Simulation summary

crystal  space group  case  theory  lowest optical phonon at the zone centre (negative if imaginary) [cm⁻¹]
Ti2SnC  R3m  on the lattice of Ti2GaC  hybrid DFT (HSE06)  120.6
hexagonal close-packed Ir  -  (11-20) plane strained biaxially by +2.4%  MEAM (force field)  133.5